DFT results

When a (110) film of Co2AlSi (about 8 Å thick (on the ordered crystal's own axes), with Zn for the outermost Al) is calculated with r2SCAN meta-GGA, the D(E) averaged from about 0.2 eV below to about 0.2 eV above EF is 0.367 states/eV per atom, the spin polarisation near the Fermi level is -2.32 % and the largest atomic spin magnetic moment is 0.962 μB.

We ran r2SCAN meta-GGA on the (11-20) facet of trigonal TiV3C2P2 (P3m1) (4.6 Å thick film) and found that its mean distance to the closest neighbouring atom is 2.081 angstrom, its slab thickness d between the centres of the outermost atoms is 3.682 angstrom and its minimum interatomic distance is 1.940 angstrom.

When Ag2CdGeS4 (I-4) is calculated with r2SCAN meta-GGA, the cell volume per atom is 23.1 Å³ per atom.

We ran HISS on cubic Nb2MoCo (Fm-3m) and found that its calculated E_gap is 0.00 eV.

When Al_V in monoclinic MgV2P2O10 (C2/m) (1 out of 6) is calculated with DFT (PBEsol), the substitution energy E_sub is 0.02 eV.

When a two-dimensional structure of monoclinic TaSnPt2Se8 (Pm) (1-layer) is calculated with r2SCAN+D3(BJ), the D(E) averaged from about 0.2 eV below to about 0.2 eV above EF is 0.292 states/eV per atom.

When CrPd2O6 (C2/m) is calculated with N12, the net magnetization is 0.22 μB/atom.

We ran HSE06 hybrid DFT on the (100) surface of W2Mo13 (P-1) (10.2 Å film) and found that its work function Φ is 3.89 eV.